We ran HSE06 ΔSCF on r²SCAN+rVV10 geometries on a surface Si atom (bonded to 3 Si, and to I of the adsorbate; 0.3 Å below the adsorbate-free surface's top heavy atom) beside reacted HI (split into I (on Si) and H (on Si)) on adsorbate-free Si(100) with buckled Si-Si dimers in a p(2×2) arrangement (0.85 nm⁻² coverage) (remark: its lab check passed, but had no case like this; other products may be lower) and found that its Si 2p3/2 BE (vs. E_vac of the adsorbate-free surface, one-point calibration to experiment) is 104.89 eV and its binding energy offset of the silicon 2p3/2 photoemission peak from the substrate's own peak is 0.60 eV.
We ran HSE06 ΔSCF on r²SCAN+rVV10 geometries on a Si atom (in C3H9Si; bonded to 3 C, and to O of the surface) of the adsorbed product of the step SiMe3(NMe2) → SiMe3* + NMe2* on unfunctionalized (0001) face of hexagonal La₂O₃ (0.83 nm⁻² coverage) (remark: its lab check passed, but had no case like this; the product may have lower forms; a little less sure, as it converged slowly) and found that its Si 2p3/2 BE (vs. E_vac of the adsorbate-free surface, one-point calibration to experiment) is 105.48 eV.
We ran r²SCAN ΔSCF on r²SCAN+rVV10 geometries on a surface Si atom (bonded to 4 O; 2.2 Å below the adsorbate-free surface's top heavy atom) beside reacted hexafluorobutadiene (split into C5H3F5 (with CH3 from the slab, with no bond to the surface) and F (on Si)) on CH₃-functionalized a-SiO₂ with 4.1 Si-CH₃ sites per nm² (0.69 nm⁻² coverage) (remark: its lab check passed, but had no case like this; one small patch, and a learned potential made the glass; other products may be lower) and found that its Si 2p3/2 BE (vs. E_vac of the adsorbate-free surface, one-point calibration to experiment) is 108.20 eV, its binding energy offset of the silicon 2p3/2 photoemission peak from the substrate's own peak is 0.11 eV, its initial-state Si 2p3/2 chemical shift referenced to the substrate signal is 0.00 eV and its final-state contribution to the Si 2p3/2 core-level shift relative to the substrate peak is 0.11 eV.
We ran r²SCAN ΔSCF on r²SCAN+rVV10 geometries on a Si atom (bonded to N of the surface) of reacted SiCl4 (split into Si (on N) and 4 × Cl (on Ta)) on adsorbate-free cubic-phase TaN(100) with structural distortion (0.65 nm⁻² coverage) (remark: its lab check passed, but had no case like this; the thin slab distorts; the surface is metastable, as it has a lower form; the slab is probably too thin, so it may be 0.4 eV off; other products may be lower) and found that its Fermi-referenced Si 2p3/2 XPS binding energy calibrated to a single measured peak is 101.26 eV.
We ran PBEsol ΔSCF on r²SCAN+rVV10 geometries on a Si atom (bonded to N and 3 C; one of 2 alike) of intact adsorbed SiMe3(NHSiMe3) on pristine ruthenium (0001) substrate (0.99 nm⁻² coverage) (remark: its lab check passed, but had no case like this; at best metastable, as a reacted form is lower) and found that its Fermi-referenced Si 2p3/2 XPS binding energy calibrated to a single measured peak is 100.41 eV.
When a Si atom (in C3H9Si; bonded to 3 C, and to Co of the surface) of reacted SiHMe3 (split into C3H9Si (on Co) and H (on Co and Si)) on clean Si-Co-Si trilayer-terminated CoSi₂(111) (0.91 nm⁻² coverage) is calculated with PBEsol ΔSCF on r²SCAN+rVV10 geometries (remark: its lab check passed, but had no case like this; other products may be lower), the Fermi-referenced Si 2p3/2 XPS binding energy calibrated to a single measured peak is 99.34 eV and the binding energy offset of the silicon 2p3/2 photoemission peak from the substrate's own peak is -0.24 eV.
We ran HSE06 ΔSCF on r²SCAN+rVV10 geometries on a Si atom (in Cl5Si2; bonded to 3 Cl and Si) of reacted Si2Cl6 (split into Cl5Si2 (on O) and Cl (with no bond to the surface)) on amorphous HfO₂ bearing 6.7 OH groups per square nanometer (0.84 nm⁻² coverage) (remark: its lab check passed, but had no case like this; one small patch, and a learned potential made the glass; other products may be lower) and found that its Si 2p3/2 BE (vs. E_vac of the adsorbate-free surface, one-point calibration to experiment) is 107.57 eV.
We ran PBEsol ΔSCF on r²SCAN+rVV10 geometries on a surface Si atom (bonded to H and Si, and to 2 O of the adsorbate; 0.4 Å above the adsorbate-free surface's top heavy atom) beside reacted O3 (split into O (on Si) and O2 (on Ge and Si)) on Si₀.₅Ge₀.₅(100)-(2×1):H with one H per dimer atom (0.82 nm⁻² coverage) (remark: one random arrangement of the alloy; other products may be lower) and found that its Si 2p3/2 BE (vs. E_vac of the adsorbate-free surface, one-point calibration to experiment) is 105.68 eV and its binding energy offset of the silicon 2p3/2 photoemission peak from the substrate's own peak is 1.60 eV.
We ran PBEsol ΔSCF on r²SCAN+rVV10 geometries on a Si atom (bonded to 3 Cl and Si) of intact adsorbed Si2Cl6 on β-Si₃N₄(0001) termination carrying 6.0 NH₂ + 6.0 NH per nm² (0.67 nm⁻² coverage) (remark: its lab check passed, but had no case like this) and found that its Si 2p3/2 BE (vs. E_vac of the adsorbate-free surface, one-point calibration to experiment) is 106.53 eV and its binding energy offset of the silicon 2p3/2 photoemission peak from the substrate's own peak is 1.98 eV.
When a surface Si atom (bonded to 4 Ti and Si, and to Hf of the adsorbate; level with the adsorbate-free surface's top heavy atom; one of 2 alike) beside intact adsorbed Hf(NMe2)4 on clean C54-TiSi₂(001) (0.64 nm⁻² coverage) is calculated with PBEsol ΔSCF on r²SCAN+rVV10 geometries (remark: its lab check passed, but had no case like this; the thin slab distorts; the surface is metastable, as it has a lower form), the Fermi-referenced Si 2p3/2 XPS binding energy calibrated to a single measured peak is 99.20 eV and the binding energy offset of the silicon 2p3/2 photoemission peak from the substrate's own peak is 0.04 eV.
We ran RPBE ΔSCF on r²SCAN+rVV10 geometries on a surface Si atom (bonded to 4 Ni and Si, and to Cl of the adsorbate; 0.1 Å above the adsorbate-free surface's top heavy atom) beside reacted MoOCl4 (split into Cl3MoO (on Ni and Si) and Cl (on Si)) on bare (010) surface of NiSi (space group Pnma, b < a and b < c) (0.89 nm⁻² coverage) (remark: its lab check passed, but had no case like this; the thin slab distorts; the surface is metastable, as it has a lower form; other products may be lower) and found that its Fermi-referenced Si 2p3/2 XPS binding energy calibrated to a single measured peak is 99.84 eV and its binding energy offset of the silicon 2p3/2 photoemission peak from the substrate's own peak is 0.17 eV.
When a Si atom (in C3H9OSi; bonded to O and 3 C) of reacted SiMe3(OMe) (split into C3H9OSi (on Al and Ru) and CH3 (on Al and Ru)) on bare RuAl(110) (coverage 1.00 per nm²) is calculated with PBEsol ΔSCF on r²SCAN+rVV10 geometries (remark: its lab check passed, but had no case like this; other products may be lower), the Fermi-referenced Si 2p3/2 XPS binding energy calibrated to a single measured peak is 100.96 eV.